Simulation summary

1. Hf1 Ni3 Pd1 Sb4 Ti2 [Pm]: LAK density of states within about 0.4 eV of the Fermi energy 0.407 states/eV per atom